- IrTlS₂ in #194: DFT (LDA) (remark: without LO-TO splitting) highest-frequency Γ mode without LO–TO splitting 348 cm⁻¹